DFT results

With r2SCAN+rVV10//rev-vdW-DF2, we obtain for MoO2(CH3)I on Mo(111) (remark: the same calculation in rev-vdW-DF2 missed its lab check) a formation energy (against Mo(s), CH4(g), HI(g), H2O(g) and H2(g)) of -5.46 eV. With r2SCAN meta-GGA, we obtain for an H2O impurity (one molecule, intact or as two OH) in underdense amorphous InGaZnO4 (4.75 g/cm³) (at a site beside a void where it rests at charge 0 as two hydroxyls, with O bonded to Zn at 2.08 Å, Zn at 2.13 Å, Zn at 2.16 Å, and O bonded to Zn at 1.99 Å, In at 2.12 Å, Fermi level at the conduction band minimum, against water vapour) (remark: a learned potential made the glass; not checked against measurements, and a related check on crystals missed; without dispersion; one site in one model) a formation energy (charge 0) of -2.38 eV. With r2SCAN meta-GGA, we obtain for F on O's site in amorphous In-Ga-Zn oxide (In:Ga:Zn = 2:1:1) (at an O site originally bonded to In at 2.02 Å, In at 2.06 Å, In at 2.12 Å, Fermi level at the conduction band minimum, against ½F2 and ½O2) (remark: a learned potential made the glass; not checked against measurements; one site in one model) a formation energy (charge +1) of -1.62 eV. With r2SCAN+rVV10//rev-vdW-DF2, we obtain for CH2CN(CH2)CH2(ads) on NiSi2(111) with Si termination (remark: the same calculation in rev-vdW-DF2 missed its lab check) a formation energy (against CH4(g), NH3(g) and H2(g)) of 4.89 eV. With optB88-vdW//rev-vdW-DF2, we obtain for CH2CCCHCHCHCO on Rh(211) (remark: the same calculation in rev-vdW-DF2 missed its lab check) a formation energy (against CH4(g), H2O(g) and H2(g)) of 6.55 eV. Calculations on C2H5 on Co(0001) with r2SCAN+rVV10//rev-vdW-DF2 (remark: the same calculation in rev-vdW-DF2 missed its lab check) yield a formation energy (against CH4(g) and H2(g)) of 0.92 eV. Calculations on self-trapped holes (a peroxide at charge +2) in amorphous Ga-Zn oxide (Ga:Zn = 2:1) (on atoms within a few Å of an O site at the top of the valence band, originally bonded to Zn at 1.86 Å, Zn at 1.87 Å, Zn at 1.90 Å, Fermi level at the conduction band minimum, against the perfect film) with HSE06 hybrid DFT (remark: a learned potential made the glass; not checked against measurements, and a related check on crystals missed; a single hole may be bound too weakly; one site in one model) yield a formation energy (charge +1) of 2.55 eV. With RPBE//rev-vdW-DF2, we obtain for Ti(CH3CH(CH3)OH)(NH) adsorbed on N/Ti-terminated TiN(100) (remark: the same calculation in rev-vdW-DF2 missed its lab check) a formation energy (against Ti(s), CH4(g), H2O(g), NH3(g) and H2(g)) of 3.18 eV.